First-principles data

| crystal | symmetry | theory | result |
|---|---|---|---|
| InZr4GeN2 | P-6m2 | MVS | mean density of states in a window of roughly ±0.4 eV centred on EF 0.414 states/eV per atom |
| Sn5PbSe6 | C2/m | PET-MAD-S 1.6 (machine-learned potential) | E_form -0.5 eV per atom |